DFT results

| Compound | Space group | System | Method | Result |
|---|---|---|---|---|
| BaMg<sub>2</sub>(PO<sub>4</sub>)<sub>2</sub> | #148 | temp. 600 K | r²SCAN | third- to second-order force ratio F<sub>3</sub>/F<sub>2</sub> in percent at classical thermal displacements 19; four-phonon share of heat-carrying phonon scattering in per cent 16; coherence contribution to lattice thermal conductivity in percent 20 |
| CuGe2P3 | Cc | - | r²SCAN | rms displacement u<sub>rms</sub> of Cu along [100] at T = 298 K 0.090 angstrom; RMS atomic displacement (Cu, b axis, 298 K) 0.091 angstrom; r.m.s. amplitude of thermal vibration of Cu along the c-axis at T = 298 K 0.091 angstrom; rms displacement u<sub>rms</sub> of Ge along [100] at T = 298 K 0.079 angstrom; RMS atomic displacement (Ge, b axis, 298 K) 0.079 angstrom; r.m.s. amplitude of thermal vibration of Ge along the c-axis at T = 298 K 0.080 angstrom |
| CrV<sub>2</sub>MoO<sub>6</sub> | #146 | temp. 600 K | r2SCAN+U | median mean free path of heat-carrying phonons 27 nm; median speed of heat-carrying phonons 3.9 km s⁻¹; median relaxation time of heat-carrying phonons 5.8 ps |
| SrGeOS<sub>2</sub> | #19 | - | r²SCAN | highest thickness-shear piezoelectric coupling K² 0.9 %; maximum effective transverse piezoelectric coefficient e<sub>31</sub>,f 0.16 C/m²; maximum piezoelectric energy-harvesting figure of merit (FOM) 0.35 GPa |